[PBEsol] BaMgAsF (P4/nmm): cell volume per atom = 23 Å³ per atom
[HSE06] Pb5 Si3 (#8), lattice fixed to that of Sn5Si3: near-Fermi-level density of states (DOS, window half-width ≈ 0.2 eV) = 0.065 states/eV per atom
[MACE-MPA-0 (machine-learned potential)] BeS (beryllium sulfide) (#136): E_f = -1.0 eV per atom [measured: BeS (F-43m): formation enthalpy = -233.9 kJ/mol (298 K)]
[PET-MAD-S 1.6 (machine-learned potential)] Ag1 Ca1 Cu4 (#216): lowest ω_opt(Γ) (< 0 if imaginary) = 97.94 cm⁻¹
[PBEsol] Bi1 Sn2 Sr1 (#123): E_f = -0.5 eV per atom
[HSE03] Be1 Cl4 Cu2 (#121), pressure: 16 GPa: lowest ω_opt(Γ) (< 0 if imaginary) = 53.88 cm⁻¹
[PBEsol] RbK2NaBr4 (P2/m), +1.5% biaxial strain in the (001) plane: static εr = 8
[HSE06] Ag1 Rb3 Te1 (#176) (remark: without LO-TO splitting): ω_max(Γ) = 182 cm⁻¹